Simulation summary

Within LAK on r2SCAN geometries, an H atom (neighbours Zn at 1.69 Å (which has 4 O), In at 2.04 Å (4 O); nearest O at 2.35 and 2.56 Å) at interstitial H (charge 0; as H on metal; nearest metals Zn at 1.7 Å, In at 2.0 Å, Zn at 3.1 Å, In at 3.2 Å and Ga at 3.3 Å) in amorphous oxide with a metal composition of In:Ga:Zn = 2:1:2 (remark: a learned potential made the glass; the structure isn't a minimum in HSE06; this form is never the stable one in HSE06) is found to have a ¹H a_iso of 520 MHz, a principal value of A(¹H) with the smallest magnitude of 516 MHz, a middle eigenvalue of the ¹H hyperfine matrix (ordered by magnitude) of 518 MHz and a ¹H hyperfine coupling tensor principal component (largest in magnitude) of 525 MHz. Within HSE06 on r2SCAN geometries, an H atom (neighbours Zn at 1.81 Å (which has 4 O); nearest O at 1.86 and 2.51 Å) with the most spin in its sphere at interstitial H (charge 0; as H on metal; nearest metals Zn at 1.8 Å, Zn at 2.3 Å, Zn at 2.3 Å, Ga at 2.3 Å and Ga at 2.5 Å) in amorphous oxide with a metal composition of In:Ga:Zn = 4:1:1 (remark: a learned potential made the glass; the structure isn't a minimum in HSE06; this form is never the stable one in HSE06) is found to have a ¹H a_iso of 956 MHz, a principal value of A(¹H) with the smallest magnitude of 954 MHz, a middle eigenvalue of the ¹H hyperfine matrix (ordered by magnitude) of 955 MHz and a ¹H hyperfine coupling tensor principal component (largest in magnitude) of 959 MHz. Within LAK on r2SCAN geometries, an H atom (neighbours Zn at 1.72 Å (which has 3 O), Zn at 1.76 Å (3 O); nearest O at 2.48 and 2.79 Å) at an O vacancy holding two H (charge +1; as two H on metals; the missing O was bonded to 4 Zn; nearest metals Zn at 1.8 Å, Zn at 2.1 Å, Zn at 2.5 Å, Zn at 2.8 Å and Ga at 3.4 Å) in amorphous oxide with a metal composition of In:Ga:Zn = 1:3:6 (remark: a learned potential made the glass; the structure isn't a minimum in HSE06; this form is never the stable one in HSE06) is found to have a ¹H a_iso of 294 MHz, a principal value of A(¹H) with the smallest magnitude of 293 MHz, a middle eigenvalue of the ¹H hyperfine matrix (ordered by magnitude) of 294 MHz and a ¹H hyperfine coupling tensor principal component (largest in magnitude) of 295 MHz. Within r2SCAN, an H that isn't a hydroxyl's at an O vacancy holding two H (charge +1; with a neutral H atom or a hole on O) in In-Zn-O in the amorphous phase (In:Zn at. ratio 1:3) (remark: a learned potential made the glass; such forms are almost never the stable ones; some sites aren't minima in HSE06; some sites ionize in HSE06) is found to have an average isotropic ¹H hyperfine coupling constant over 8 sites of 303 MHz, a min a_iso(¹H) over 8 sites of 9 MHz, a max. a_iso(¹H) over 8 sites of 664 MHz and a site-to-site variation in the isotropic ¹H hyperfine coupling (1σ, 8 sites) of 239 MHz. Within LAK on r2SCAN geometries, an H atom (neighbours In at 1.79 Å (which has 4 O), In at 2.29 Å (3 O); nearest O at 2.71 and 2.71 Å) at an O vacancy holding one H (charge 0; as H on metal; the missing O was bonded to 4 In; nearest metals In at 2.1 Å, In at 2.1 Å, In at 2.6 Å, In at 2.6 Å and In at 2.9 Å) in amorphous oxide with a metal composition of In:Ga:Zn = 3:1:1 (remark: not checked against measurements; a learned potential made the glass; it may ionize in a larger cell; this form is never the stable one in HSE06) is found to have a ¹H a_iso of 22.8 MHz, a principal value of A(¹H) with the smallest magnitude of 17.6 MHz, a middle eigenvalue of the ¹H hyperfine matrix (ordered by magnitude) of 18.2 MHz and a ¹H hyperfine coupling tensor principal component (largest in magnitude) of 32.6 MHz. Within HSE06 on r2SCAN geometries, an H that isn't a hydroxyl's at interstitial H (charge 0; with a neutral H atom or a hole on O) in In-Zn-O in the amorphous phase (In:Zn at. ratio 1:2) (remark: a learned potential made the glass; such forms are almost never the stable ones; some sites aren't minima in HSE06; most sites ionize in HSE06) is found to have an average isotropic ¹H hyperfine coupling constant over 12 sites of 791 MHz, a min a_iso(¹H) over 12 sites of 486 MHz, a max. a_iso(¹H) over 12 sites of 1210 MHz, a site-to-site variation in the isotropic ¹H hyperfine coupling (1σ, 12 sites) of 180 MHz, an isotropic ¹H hyperfine coupling (mean over the 4 sites where it's bonded to 1 In and 1 Zn) of 801 MHz and an isotropic ¹H hyperfine coupling (mean over the 4 sites where it's bonded to 2 Zn) of 652 MHz. Within LAK on r2SCAN geometries, an H atom (neighbours Zn at 1.64 Å (which has 3 O), Zn at 1.78 Å (4 O); nearest O at 2.73 and 2.73 Å) at an O vacancy holding one H (charge 0; as H on metal; the missing O was bonded to 1 Ga and 2 Zn; nearest metals Ga at 1.8 Å, Zn at 1.9 Å, Zn at 2.1 Å, Zn at 3.2 Å and Zn at 3.2 Å) in amorphous oxide with a metal composition of In:Ga:Zn = 1:1:4 (remark: not checked against measurements; a learned potential made the glass; this form is never the stable one in HSE06) is found to have a ¹H a_iso of 79.8 MHz, a principal value of A(¹H) with the smallest magnitude of 76.2 MHz, a middle eigenvalue of the ¹H hyperfine matrix (ordered by magnitude) of 76.9 MHz and a ¹H hyperfine coupling tensor principal component (largest in magnitude) of 86.2 MHz. Within r2SCAN, an H atom (neighbours Zn at 1.69 Å (which has 3 O), Zn at 1.70 Å (4 O); nearest O at 2.44 and 2.62 Å) at interstitial H (charge 0; as H on metal; nearest metals Zn at 1.7 Å, Zn at 1.7 Å, Ga at 2.9 Å, Zn at 3.0 Å and Zn at 3.1 Å) in Ga-Zn-O in the amorphous phase (Ga:Zn at. ratio 1:5) (remark: a learned potential made the glass; the structure isn't a minimum in HSE06; this form is never the stable one in HSE06) is found to have a ¹H a_iso of 367 MHz, a principal value of A(¹H) with the smallest magnitude of 365 MHz, a middle eigenvalue of the ¹H hyperfine matrix (ordered by magnitude) of 366 MHz and a ¹H hyperfine coupling tensor principal component (largest in magnitude) of 369 MHz. An H atom (neighbours Zn at 1.62 Å (which has 3 O), In at 2.17 Å (4 O); nearest O at 2.25 and 2.39 Å) at interstitial H (charge 0; as H on metal; nearest metals Zn at 1.6 Å, In at 2.2 Å, Ga at 2.5 Å, Ga at 3.1 Å and Ga at 3.2 Å) in amorphous In-Ga-Zn oxide (In:Ga:Zn = 1:3:2) was studied in HSE06 on r2SCAN geometries (remark: a learned potential made the glass; the structure isn't a minimum in HSE06; this form is never the stable one in HSE06), where its ¹H a_iso equals 367 MHz, its principal value of A(¹H) with the smallest magnitude equals 366 MHz, its middle eigenvalue of the ¹H hyperfine matrix (ordered by magnitude) equals 367 MHz and its ¹H hyperfine coupling tensor principal component (largest in magnitude) equals 368 MHz. Within LAK on r2SCAN geometries, an H that isn't a hydroxyl's at interstitial H (charge 0; with a neutral H atom or a hole on O) in In-Zn-O in the amorphous phase (In:Zn at. ratio 1:1) (remark: a learned potential made the glass; such forms are almost never the stable ones; most sites ionize in HSE06) is found to have an average isotropic ¹H hyperfine coupling constant over 10 sites of 655 MHz, a min a_iso(¹H) over 10 sites of 438 MHz, a max. a_iso(¹H) over 10 sites of 798 MHz and a site-to-site variation in the isotropic ¹H hyperfine coupling (1σ, 10 sites) of 130 MHz. Within r2SCAN, an H atom (neighbours Zn at 1.71 Å (which has 4 O), In at 2.21 Å (5 O); nearest O at 2.57 and 2.63 Å) with the most spin in its sphere at interstitial H (charge 0; as H on metal; nearest metals Zn at 1.7 Å, In at 2.2 Å, Ga at 2.7 Å, Ga at 3.1 Å and Ga at 3.2 Å) in amorphous InGaZnO4 (remark: a learned potential made the glass; the structure isn't a minimum in HSE06; this form is never the stable one in HSE06) is found to have a ¹H a_iso of 697 MHz, a principal value of A(¹H) with the smallest magnitude of 695 MHz, a middle eigenvalue of the ¹H hyperfine matrix (ordered by magnitude) of 696 MHz and a ¹H hyperfine coupling tensor principal component (largest in magnitude) of 701 MHz. Within HSE06 on r2SCAN geometries, an H atom (neighbours Zn at 1.84 Å (which has 4 O), In at 2.00 Å (4 O); nearest O at 2.60 and 2.72 Å) at an O vacancy holding one H (charge 0; as H on metal; the missing O was bonded to 2 In and 1 Zn; nearest metals In at 2.3 Å, Zn at 2.5 Å, Zn at 2.6 Å, In at 2.7 Å and In at 2.8 Å) in In-Zn-O in the amorphous phase (In:Zn at. ratio 1:5) (remark: not checked against measurements; a learned potential made the glass; the structure isn't a minimum in HSE06; this form is never the stable one in HSE06) is found to have a ¹H a_iso of 60.3 MHz, a principal value of A(¹H) with the smallest magnitude of 57.2 MHz, a middle eigenvalue of the ¹H hyperfine matrix (ordered by magnitude) of 58.1 MHz and a ¹H hyperfine coupling tensor principal component (largest in magnitude) of 65.7 MHz. Within r2SCAN, an H that isn't a hydroxyl's at interstitial H (charge 0; with a neutral H atom or a hole on O) in amorphous In-Zn oxide (In:Zn = 2:1) (remark: a learned potential made the glass; such forms are almost never the stable ones; most sites ionize in HSE06) is found to have an average isotropic ¹H hyperfine coupling constant over 4 sites of 835 MHz, a min a_iso(¹H) over 4 sites of 759 MHz, a max. a_iso(¹H) over 4 sites of 957 MHz and a site-to-site variation in the isotropic ¹H hyperfine coupling (1σ, 4 sites) of 85 MHz. Within r2SCAN, an H atom (neighbours Zn at 1.65 Å (which has 3 O), In at 1.88 Å (5 O); nearest O at 2.44 and 2.66 Å) at an O vacancy holding one H (charge 0; as H on metal; the missing O was bonded to 1 In and 3 Zn; nearest metals Zn at 1.9 Å, Zn at 2.0 Å, In at 2.2 Å, Zn at 2.2 Å and Zn at 3.1 Å) in amorphous oxide with a metal composition of In:Ga:Zn = 5:1:6 (remark: not checked against measurements; a learned potential made the glass; it may ionize in a larger cell; this form is never the stable one in HSE06) is found to have a ¹H a_iso of 29.3 MHz, a principal value of A(¹H) with the smallest magnitude of 27.5 MHz, a middle eigenvalue of the ¹H hyperfine matrix (ordered by magnitude) of 28.0 MHz and a ¹H hyperfine coupling tensor principal component (largest in magnitude) of 32.2 MHz. Within LAK on r2SCAN geometries, an H atom (neighbours Zn at 1.68 Å (which has 3 O); nearest O at 2.55 and 2.87 Å) with the most spin in its sphere at interstitial H (charge 0; as H on metal; nearest metals Zn at 1.7 Å, Zn at 2.8 Å, Ga at 3.2 Å, Ga at 3.3 Å and Ga at 3.4 Å) in amorphous Ga-Zn oxide (Ga:Zn = 2:1) (remark: a learned potential made the glass; this form is never the stable one in HSE06) is found to have a ¹H a_iso of 953 MHz, a principal value of A(¹H) with the smallest magnitude of 951 MHz, a middle eigenvalue of the ¹H hyperfine matrix (ordered by magnitude) of 954 MHz and a ¹H hyperfine coupling tensor principal component (largest in magnitude) of 955 MHz. Within LAK on r2SCAN geometries, an H atom (neighbours Ga at 2.07 Å (which has 5 O), Ga at 2.07 Å (4 O); nearest O at 2.23 and 2.26 Å) with the most spin in its sphere at interstitial H (charge 0; as H on metal; nearest metals Ga at 2.1 Å, Ga at 2.1 Å, Ga at 2.6 Å, Ga at 3.0 Å and Ga at 3.1 Å) in In-Ga-O in the amorphous phase (In:Ga at. ratio 1:5) (remark: a learned potential made the glass; this form is never the stable one in HSE06) is found to have a ¹H a_iso of 1202 MHz, a principal value of A(¹H) with the smallest magnitude of 1196 MHz, a middle eigenvalue of the ¹H hyperfine matrix (ordered by magnitude) of 1204 MHz and a ¹H hyperfine coupling tensor principal component (largest in magnitude) of 1207 MHz.